DFT (r2SCAN) predicts that YBiO$_2$Se (#63) ((100) in-plane biaxial strain of +2.4%, no out-of-plane cell relaxation) has a theoretical direct gap E$_g$,dir of 2.155 eV.
AM05 gives MoRh8 (I4/mmm) (-3% biaxial strain in the (001) plane) a density of states N(E) averaged over approximately E$_F$ ± 0.2 eV of 1.038 states/eV per atom.
PET-OMat-S (machine-learned potential) gives Au$_5$Zn (#189) a compression modulus of 126 GPa.
DFT (r2SCAN) gives La3HfN2 (I4/mmm) a density of states N(E) averaged over approximately E$_F$ ± 0.2 eV of 0.866 states/eV per atom.
DFT (LDA) predicts that KVN$_2$ (#227) has an effective mass of electrons of 0.19 mₑ.
r2SCAN+D3(BJ) predicts that C$_{16}$H$_{20}$S$_2$ (#2) (remark: doubtful) has an effective mass of electrons of 2.71 mₑ.
TASK gives AlS (Pnnm) a directionally averaged hole effective mass (harmonic mean) of 1.110 mₑ.
DFT (PBEsol) gives RbTlZn2Sb2 (P-3m1) a formation energy from the elements of -0.17 eV per atom.